Calculated properties

[r²SCAN] Zr2TiMo4CrN3 (P4/mmm): V/N = 13.1 Å^3/atom